Computed values

Ru(dmpd)2(ads) → Ru(CH$_{3}$C(CH$_{2}$)CHC(CH$_{2}$)CH$_{2}$)(dmpd)(ads) + H(ads) on Ru(10$\bar{1}$5) bearing 5.9 CO per square nanometre, 1.69 nm² cell, dmpd: 2,4-dimethylpentadienyl by optB88-vdW//rev-vdW-DF2 (remark: the same calculation in rev-vdW-DF2 missed its lab check on clean surfaces' barriers; any barrier to entering the layer is left out) -> energy of the transition state relative to the gas-phase reactant -2.93 eV
conversion of adsorbed HCOOH to adsorbed HCOO plus adsorbed hydrogen on Ir(111) covered beforehand by 1.9 hfac per nm², 1.61 nm² cell, hfac: hexafluoroacetylacetonate by optB88-vdW//rev-vdW-DF2 (remark: the same calculation in rev-vdW-DF2 missed its lab check on clean surfaces' barriers; any barrier to entering the layer is left out) -> energy of the transition state relative to the gas-phase reactant -0.38 eV